r2SCAN gives Ti2Cu2C (space group R-3m, rhombohedral) (same cell size and shape as Ti2Au2C) a mean density of states in a window of roughly ±0.2 eV centred on E_F of 0.531 states/eV per atom, a direction-averaged ω_p of 2.059 eV, an intraband plasma energy for polarisation parallel to the basal plane of 1.854 eV, a c-axis unscreened plasma energy of 2.417 eV, a (ρλ)_avg over directions of 30.82 10⁻¹⁶ Ω m² and a ρλ perpendicular to the c-axis of 36.86 10⁻¹⁶ Ω m².
r2SCAN gives TaAgPtNi (space group I-4m2, tetragonal) a mean density of states in a window of roughly ±0.2 eV centred on E_F of 0.775 states/eV per atom, an average Fermi velocity of 2.651 10⁵ m/s, a direction-averaged ω_p of 3.659 eV, an intraband plasma energy for polarisation parallel to the basal plane of 4.295 eV, a c-axis unscreened plasma energy of 1.813 eV and a (ρλ)_avg over directions of 12.62 10⁻¹⁶ Ω m².
r2SCAN gives ordered Mo1.5W0.5N (space group Pmm2, orthorhombic) (uniaxial strain ∥ [001]: -1%) a mean density of states in a window of roughly ±0.2 eV centred on E_F of 0.349 states/eV per atom, a strain-induced change in total energy of 1.892 meV atom⁻¹ and a σ (uniaxial, tension positive) of -5.031 GPa.
HSE06 predicts that CsCl-type CoGa (uniaxial strain ∥ [001]: +1%) has a mean density of states in a window of roughly ±0.2 eV centred on E_F of 0.287 states/eV per atom, an average Fermi velocity of 4.057 10⁵ m/s, a strain-induced change in total energy of 0.871 meV atom⁻¹ and a σ (uniaxial, tension positive) of 2.089 GPa.
PBEsol gives L1₁-ordered PtCu (+3% isotropic strain within the (11-20) plane) a mean density of states in a window of roughly ±0.2 eV centred on E_F of 0.444 states/eV per atom, an average Fermi velocity of 7.343 10⁵ m/s, a strain-induced change in total energy of 28.55 meV atom⁻¹ and a mean biaxial stress (tension positive) of 10.90 GPa.
HSE06 predicts that Hf4AuC2As (space group P-6m2) has a mean density of states in a window of roughly ±0.2 eV centred on E_F of 0.349 states/eV per atom.
BEEF-vdW gives Ta2Cu3IrAl2 (space group P4mm, tetragonal) (same cell size and shape as Ta2Ru3IrAl2) a mean density of states in a window of roughly ±0.2 eV centred on E_F of 0.630 states/eV per atom.
rVV10 gives Sc2Te2S (space group R-3m, rhombohedral) a mean density of states in a window of roughly ±0.2 eV centred on E_F of 0.129 states/eV per atom, a modulus of rigidity (Hill average) of 21.74 GPa, a Young's modulus (Voigt–Reuss–Hill average) of 53.62 GPa, an elastic constant C11 of 79.13 GPa, an elastic constant C12 of 19.63 GPa and an elastic constant C13 of 14.84 GPa.
optB88-vdW gives Mn2CoSn (space group F-43m, cubic) a mean density of states in a window of roughly ±0.2 eV centred on E_F of 1.404 states/eV per atom and an average Fermi velocity of 2.045 10⁵ m/s.
optB88-vdW predicts that Sr2IrSnN2 (space group Pmmm, orthorhombic) has a mean density of states in a window of roughly ±0.2 eV centred on E_F of 0.262 states/eV per atom.
r2SCAN gives MoCo2Au2 (space group P-3m1, trigonal) a mean density of states in a window of roughly ±0.2 eV centred on E_F of 0.826 states/eV per atom, a DOS spin polarization near E_F of -35.23 % and a maximum site-projected spin moment of 1.842 μ_B.
r2SCAN+D3(BJ) gives WTa2S5Te (space group P3m1, trigonal) a mean density of states in a window of roughly ±0.2 eV centred on E_F of 0.686 states/eV per atom.
WC predicts that Mn2B2Si (space group Cmmm) (-0.8% biaxial strain in the (001) plane) has a mean density of states in a window of roughly ±0.2 eV centred on E_F of 0.482 states/eV per atom.
r2SCAN+SOC gives Ti5MoSi2 (space group P-4m2) a mean density of states in a window of roughly ±0.2 eV centred on E_F of 1.307 states/eV per atom.
TPSS gives Al5N4P (space group Imm2) a mean density of states in a window of roughly ±0.2 eV centred on E_F of 0.055 states/eV per atom.
LDA gives Zr6GaSb (space group Pm-3, cubic) (same cell size and shape as Ta6GaSb) a mean density of states in a window of roughly ±0.2 eV centred on E_F of 1.211 states/eV per atom.
TM gives Ge3S2Se2Te2 (space group P3m1, trigonal) a mean density of states in a window of roughly ±0.2 eV centred on E_F of 0.524 states/eV per atom.
PBEsol gives Ga4NPAs2 (space group P-42m) a mean density of states in a window of roughly ±0.2 eV centred on E_F of 0.088 states/eV per atom.
rMS-RPBEl gives BaSbAs (space group Amm2) (remark: doubtful) a mean density of states in a window of roughly ±0.2 eV centred on E_F of 0.283 states/eV per atom.
PBEsol predicts that Mg3Pd4Zn2 (space group P-3m1, trigonal) has a mean density of states in a window of roughly ±0.2 eV centred on E_F of 0.314 states/eV per atom.
r2SCAN gives C3Si2 (space group Imm2) a mean density of states in a window of roughly ±0.2 eV centred on E_F of 0.132 states/eV per atom.
WC predicts that dizirconium silicide (Zr2Si) (space group I4/mcm, tetragonal) has a mean density of states in a window of roughly ±0.2 eV centred on E_F of 0.539 states/eV per atom.
HSE06 gives BaMgAu2In2 (space group P-3m1, trigonal) a mean density of states in a window of roughly ±0.2 eV centred on E_F of 0.372 states/eV per atom, a modulus of rigidity (Hill average) of 17.66 GPa, a Young's modulus (Voigt–Reuss–Hill average) of 47.70 GPa, an elastic constant C11 of 93.78 GPa, an elastic constant C12 of 68.90 GPa and an elastic constant C13 of 24.14 GPa.
WC predicts that vanadium digermanide (VGe2) (space group I4/mmm, tetragonal) (+1.8% [001]/[110] shear strain) has a mean density of states in a window of roughly ±0.2 eV centred on E_F of 0.436 states/eV per atom and an average Fermi velocity of 4.783 10⁵ m/s.